Calculations on the reaction 1/2 O2(g) → O(surface) on Ge(100)-(2×1), with one H on each dimer atom, after adsorbing 18.8 O per nm² (1.28 nm² cell) with rev-vdW-DF2//r²SCAN+rVV10 (remark: r2SCAN+rVV10 missed its lab check on metals; a rebuilt layer, which a real surface needn't reach) yield an integral reaction energy at this coverage, averaged from zero coverage of -2.57 eV and a mean reaction energy between 12.5 nm⁻² and this coverage of -2.43 eV.

With HSE06, we obtain for the complex formed by the boron vacancy and a carbon-for-boron substitution in c-BN (charge +1, spin 3/2, about Cs symmetry, nucleus: N with 3 B at 1.53 Å, with the most spin) a p-projected spin magnetization within the atom's PAW sphere of 0.489 electrons.

With PBEsol on rescaled r²SCAN geometries, we obtain for the carbon interstitial in hexagonal Os in P63/mmc (most stable site, C next to 6 Os, C taken from CH4 with release of H2) (remark: the same calculation in r2SCAN missed its lab check on heats of solution) a dissolution energy neglecting zero-point vibrations of 4.36 eV and an energy of solution corrected for zero-point vibrations using r2SCAN frequencies of 3.83 eV.

Calculations on F at the asymmetric 52.2° grain boundary (3 -4 0)/(2 -11 10) (Σ75) in fcc Ir (lowest arrangement found, 3.61 solute atoms per nm²) with PBEsol + SOC + Landauer transport (remark: the same calculation in r2SCAN missed its lab check on pure metals' clean boundaries; the solute changed the boundary's structure) yield an impurity-induced excess boundary resistance (resistance × area) of 0.124 fΩ m², a specific resistance of 0.736 fΩ m², a mean electron reflectance with the (3 -4 0) grain as the incident side of 59.0 %, a mean electron reflectance with the (2 -11 10) grain as the incident side of 58.5 % and a Landauer conductance per unit cross-sectional area of 0.7982 ×10¹⁵ S/m².